First-principles data

| formula | symmetry | case | functional | remark | result |
|---|---|---|---|---|---|
| loss of one Cl atom from adsorbed WOCl₂ to the W(110) surface, leaving WOCl* and Cl* | - | - | r2SCAN+rVV10//rev-vdW-DF2 | the same calculation in rev-vdW-DF2 missed its lab check | barrier height from the adsorbed reactant to the transition state 0.25 eV |
| TiN(100) (clean surface) | - | surface Ti atom (bonded to 5 N, and to Sn of the adsorbate; 0.1 Å below the adsorbate-free surface's top heavy atom) beside reacted Sn(NMe2)4 (split into C6H18N3Sn (on Ti) and C2H6N (on Ti)), surface coverage 0.86 nm⁻² | PBEsol ΔSCF on r2SCAN+rVV10 geometries | its lab check passed, but had no case like this; its calibration, in a metal, may not carry over; other products may be lower | BE(Ti 2p3/2) relative to the Fermi edge with single-line experimental calibration 454.69 eV |
| the aqueous equilibrium [BiF4(H2O)]⁻ + F⁻ ⇌ [BiF5]²⁻ + H2O | - | - | r2SCAN-D4/SMD//B3LYP-D4 with no outer waters | the same calculation in ωB97M-V/SMD missed its lab check; the method's mean absolute error on like measurements is 8.8 log units | decadic logarithm of the complexation constant at 25 °C 9.6 |
| loss of one O atom from adsorbed CH₂CO to the Ru(101̄1) surface, leaving CH₂C* and O* | - | - | optB88-vdW//rev-vdW-DF2 | the same calculation in rev-vdW-DF2 missed its lab check | barrier height from the adsorbed reactant to the transition state 0.81 eV; saddle-point energy with respect to the gaseous reactant -1.69 eV |
| CuAu-ordered GaAlAs2 | P-4m2 | Mo on Al's site, an ordered alloy | DD-RSH-CAM | - | nearest-neighbour Mo–As distance, charge state +1 2.46 Å; off-center displacement of Mo (charge state +1) 0.03 Å; nearest-neighbour Mo–As distance, charge state 0 2.50 Å; off-center displacement of Mo (charge state 0) 0.12 Å; nearest-neighbour Mo–As distance, charge state -1 2.52 Å; off-center displacement of Mo (charge state -1) 0.09 Å |
| amorphous Al₂O₃ with 7.2×10¹⁴ OH/cm² | - | reaction OH* + Hhfac → hfac* + H2O (Hhfac = hexafluoroacetylacetone (enol)), surface cell area 1.11 nm² | r2SCAN+rVV10 | one patch of a glass that a learned potential made; the slab has a lower form | length of the new Al-O bond in the product 1.83 Å |
| a-In–Ga–Zn–O with cation ratio In:Ga:Zn = 1:2:1 | - | Zn atom (neighbours O at 1.94, 1.96 and 2.24 Å; H at 1.59 Å; nearest metal Ga at 2.91 Å; 1.59 Å from the defect) at interstitial H (charge -1; as H on metal; nearest metals Zn at 1.6 Å, Ga at 1.8 Å, In at 3.1 Å, Ga at 3.2 Å and Ga at 3.2 Å) | DFT (r2SCAN) | not checked against measurements; a learned potential made the glass; usually not the lowest form at this charge; without the cell's charged background, about 0.2 eV higher per unit of positive charge; with the core hole its sign may differ | initial-state contribution to the Zn 1s binding energy shift from the average over Zn atoms in the defect-free film 0.39 eV; ΔEB(Zn 1s, initial state) with respect to the same site in the defect-free cell 0.27 eV |
| an extra Ru atom in silicon-rich hydrogenated amorphous silicon nitride (SiN:H) with 13% H | - | mean over cells' lowest sites | DD-PBE0 on r2SCAN geometries | not checked against measurements; the glass is a bond-switching model | (2+/+) thermodynamic transition level above the valence band edge 0.88 eV; (+/0) thermodynamic transition level above the valence band edge 0.98 eV; (0/-) thermodynamic transition level above the valence band edge 3.20 eV |
| amorphous SiO₂ with 4.1×10¹⁴ OH/cm² | - | RuO4 adsorbed on a full inhibitor layer of octylphosphonic acid (bound by OctPO3H2 + OH* → PC8H18O3* + H2O; 4.1 per nm²), less one molecule per cell,, supercell area 1.45 nm², p_gas = 10 Pa | transition-state theory on optB88-vdW//r2SCAN+rVV10 | not checked against measurements; one patch of a glass that a learned potential made; the reference layer relaxed to a lower form; the slab has a lower form; with estimated vibrations | log10 θeq of the intact molecule at 250 °C, neglecting reactions -6.5 |
| decomposition of Al(N(CH₃)₂)2F* to Al(N(CH₃)₂)F* and N(CH₃)₂* on the Al/Ir-terminated (110) surface of IrAl | - | - | rev-vdW-DF2 | - | breaking Al-N bond distance at the TS 2.87 Å; abs(ν_imag) at the TS, rigid slab 151 cm⁻¹; Bader charge on the adsorbate in the transition state (net) -0.17 e; ZPE difference between transition state and initial state -0.06 eV |
| (CH₃)₃CN adsorbed on the silicon-terminated (112) face of tetragonal MoSi₂ already covered with 7.3 nitrogen atoms per square nanometer | - | supercell area of 1.24 nm² | r2SCAN+rVV10//rev-vdW-DF2 | the same calculation in rev-vdW-DF2 missed its lab check on clean surfaces; the surface itself rearranges; an adsorbed state may be short-lived; the layer has a lower arrangement that the search missed; may include a further rebuilding of the surface | E_form (ref. CH₄(g), NH₃(g), H₂(g)) 2.60 eV; shift in adsorption energy vs. the clean surface (positive if weaker) 0.54 eV |
| a-In–Ga–Zn–O with cation ratio In:Ga:Zn = 2:1:2 | - | O atom (neighbours Ga at 1.85 Å (which has 4 O), Zn at 2.02 Å (4 O), In at 2.23 Å (4 O), In at 2.34 Å (6 O); 2.58 Å from the defect) at an O vacancy (charge +1; the missing O was bonded to 1 In, 1 Ga and 1 Zn; nearest metals In at 2.1 Å, Zn at 2.2 Å, Ga at 2.5 Å, Zn at 3.4 Å and Zn at 3.5 Å) | LAK on r2SCAN geometries | not checked against measurements; a learned potential made the glass; it may ionize in a larger cell; this form is never the stable one in HSE06 | isotropic ¹⁷O hyperfine constant a_iso -52.0 MHz; smallest-magnitude principal value of the ¹⁷O hyperfine tensor -41.7 MHz; principal value of A(¹⁷O) with the second-largest magnitude -42.1 MHz; principal value of A(¹⁷O) with the largest magnitude -72.1 MHz |
| Co on free-standing 1L h-BN with an H-passivated single-ring hexavacancy, one H on each of its 6 edge atoms | - | - | r2SCAN+rVV10 | this method missed its lab check | maximum binding energy over all sites, relative to the free atom (positive = bound) 0.93 eV; energy of the transition state for crossing the sheet, with the free atom as zero -0.38 eV; relative energy of the deepest site (zero: Co atom in its bulk) 3.96 eV; formation energy of the pass-through transition state, referenced to bulk Co 4.51 eV; energy at the most stable site relative to an adatom on the pristine sheet -0.18 eV; energy of the penetration transition state referenced to the adatom on the pristine sheet 0.38 eV |
| TaCl₅ + SiH₂Cl₂ → Ta(SiHCl₂)Cl₄ + HCl (silylation, gas phase) | - | - | PBE0-D3(BJ)//ωB97X-D3(BJ) | not checked against measurements | ΔrH(298 K) 107.8 kJ/mol |
| Al at the Σ5 (001) twist boundary in body-centred cubic Mo | - | replacing the least crowded molybdenum atom, one solute atom for every 0.99 nm² | DFT (r2SCAN) | this method missed its lab check | impurity segregation energy with respect to the substitutional position in bulk Mo (negative = attractive) -0.02 eV |
| bare Cu(111) | - | reaction [C6H6N]* + TaCl5 → Cl* + [C6H6N]TaCl4 at a full inhibitor layer of aniline (bound by aniline → C6H6N* + ½ H2; 5.4 per nm²), less one molecule per cell,, 1.48 nm² cell | rev-vdW-DF2//r2SCAN+rVV10 | not checked against measurements; a higher saddle may lie on the way; a lower path may exist; an unconfirmed saddle | apparent barrier (transition state vs. separated reactants) 2.02 eV; reaction barrier from the adsorbed state 2.45 eV |
| ZnInGaO4 | R3m | Pt on Zn's site | hybrid DFT (HSE06) | a further charge may be stable; a charge may not be stable | most positive thermodynamically stable charge state 3 e |
| gaseous MnCl(CO)5⁺ | - | doublet, cation of: pentacarbonylchloromanganese | ωB97X-D3(BJ) | a ground state's spin is unsure | maximum C-Mn-Cl angle 180 degrees |
| H⁺ fragment ion production via e⁻ + H₂CS → HCS + H⁺ + 2e⁻ in the gas phase | - | - | r2SCAN-D4//ωB97X-D3(BJ) | not checked against measurements | 0 K thermochemical threshold energy 17.33 eV |
| gas-phase dissociative electron attachment e⁻ + Sn(O)Me → SnMe⁻ + O | - | - | B2GP-PLYP-D3(BJ)//ωB97X-D3(BJ) | not checked against measurements | 0 K thermochemical threshold energy 2.65 eV |
| aluminum nitride (AlN) | P6₃mc, no. 186 | Al knock-on, wurtzite structure, bonded to 4 N, 192-atom cell at 0 K, kicked along [-0.7 1 -0.3 0.12], 50° from pointing at a bonded neighbour, on a line that passes 0.8 Å from the Al atom 3.0 Å ahead, one trajectory after a recoil of 39.1 eV | r2SCAN molecular dynamics | - | PE at 3.36 fs, referenced to the perfect lattice 2.73 eV; PE at 4.72 fs, referenced to the perfect lattice 4.67 eV; PE at 7.54 fs, referenced to the perfect lattice 8.21 eV; PE at 10.54 fs, referenced to the perfect lattice 12.39 eV; PE at 16.61 fs, referenced to the perfect lattice 16.27 eV; PE at 24.52 fs, referenced to the perfect lattice 19.19 eV |
| a-In–Ga–Zn–O with cation ratio In:Ga:Zn = 2:1:1 | - | O atom (bonded to 1 In, 1 Ga and 2 Zn at 1.83 to 2.22 Å), pristine, quenched model 7 | LAK on r2SCAN geometries | such values missed their lab check; a learned potential made the glass | ¹⁷O quadrupole coupling C_Q (eQV_zz/h) 1.91 MHz |
| CN/θ-CuAl₂(001), Al-terminated surface | - | supercell area of 1.46 nm² | rev-vdW-DF2 | the surface itself rearranges | surface work function at 4.1 adsorbates/nm² 5.13 eV; mean atoms-in-molecules (Bader) net charge per adsorbate at 4.1 per square nanometre -1.26 e; surface work function at 6.8 adsorbates/nm² 5.44 eV |
| an extra V atom in amorphous Ti37Al27C36 | - | relaxed from the largest voids, mean over sites | PBEsol on r2SCAN geometries | the same calculation in r2SCAN missed its lab check; a learned potential made the glass; the glass settled further at some sites; single hops understate the barrier to diffusion | minimum migration energy for one hop 1.00 eV; formation energy of the saddle-point configuration of the lowest-barrier hop, with μ_V = E(bulk V) 1.18 eV |
| 2H-MoS2 | P63/mmc | F on S's site | hybrid DFT (HSE06) | a charge may not be stable; this method missed its lab check | lowest value of q among the stable charge states -1 e |
| (Ga, H) co-doped anatase TiO₂ (1 Ga_Ti + 1 H_i in 16 f.u.) | - | lowest-energy configuration found, zero stress, space group P1 | r2SCAN+rVV10 | not checked against measurements | average Ti–ligand bond length 1.945 Å; ECoN(Ti) 5.9; average Ga–ligand bond length 1.959 Å; ECoN(Ga) 5.9; average H–ligand bond length 0.977 Å; ECoN(H) 1 |
| the gas-phase reaction TaCl5(thf) → TaCl5 + THF | - | thf: tetrahydrofuran | PBE0-D3(BJ) | - | Ta-O bond distance to the departing ligand in the reactant complex 2.218 Å; total Wiberg-Mayer bond order to the dissociating ligand 0.35; relaxed force constant of the dissociating bond 105 N/m; net charge on the dissociating ligand in the undissociated reactant from Bader analysis 0.09 e; electronic dissociation energy with fragments kept at their geometries in the reactant 155 kJ/mol |
| SiBr₃I* → SiBr₃* + I* on Si-terminated TiSi(210) (b < c < a) | - | - | r2SCAN+rVV10//rev-vdW-DF2 | the same calculation in rev-vdW-DF2 missed its lab check; it probably has a faster way to split; DFT didn't follow the whole path | barrier height from the adsorbed reactant to the transition state 0.23 eV; saddle-point energy with respect to the gaseous reactant -0.71 eV |
| HNEtMe adsorbed on hydroxylated monoclinic ZrO2(-111), with 4.5 bridging OH per nm² | - | coverage 0.75 per nm², intact | RPBE-D3//r2SCAN+rVV10 | not checked against measurements | energy of adsorption, negative when adsorption is favorable -1.23 eV |
| gaseous InCl2(OCH2CF3)⁺ | - | doublet, cation of: dichloro(2,2,2-trifluoroethoxo)indium | ωB97X-D3(BJ) | - | ZPE correction 1.288 eV |
| the gas-phase reaction Hf(CH3)2Cp2 + SiH3OH → Hf(OSiH3)(CH3)Cp2 + CH4 | - | second reactant: a molecular model of a lone silanol, in its smallest model; surface modeled: silica | PBE0-D3(BJ)//ωB97X-D3(BJ) | not checked against measurements | ΔrH(298 K) -189.3 kJ/mol |
| Al-Sc compound Al₃Sc | Pm3̄m, no. 221 | freestanding 0.61-nm-thick (100)-oriented thin film, 3 atomic planes, Al termination on each side, ordered Cl adsorption on the top surface at 6 atoms nm⁻², [011] transport at 300 K | PBEsol on rescaled r2SCAN geometries | not checked against measurements | ballistic electrical conductance per unit width with a rigid -0.2 eV shift of the Fermi level 4.29 G₀/nm; ballistic electrical conductance per unit width with a rigid -0.1 eV shift of the Fermi level 4.33 G₀/nm; ballistic electrical conductance per unit width with a rigid +0.1 eV shift of the Fermi level 4.73 G₀/nm; ballistic electrical conductance per unit width with a rigid +0.2 eV shift of the Fermi level 4.63 G₀/nm |